Computed values

Compound	Space group	Case	Method	Remark	Result
tantalum disilicide	P6₂22, no. 180	antisite mixing between the sublattices, S_LRO = 0.50, versus 1 for the ordered crystal and 0 for random site occupancy	GGA-PBEsol	the lattice partly rebuilt itself on relaxing; a cell changed shape, which a film might not allow	typical Ta–Ta nearest-neighbor distance 2.86 Å; typical separation of Ta from its nearest Si neighbour 2.57 Å; typical Si–Si nearest-neighbor distance 2.46 Å
tantalum trialuminide	I4/mmm, no. 139	randomly located aluminum vacancy defects (V_Al), D0₂₂ structure, 6.2 defects per 100 lattice sites, i.e. 8% of the Al sublattice	GGA-PBEsol	-	typical Ta–Ta nearest-neighbor distance 3.75 Å; typical separation of Ta from its nearest Al neighbour 2.66 Å; typical Al–Al nearest-neighbor distance 2.68 Å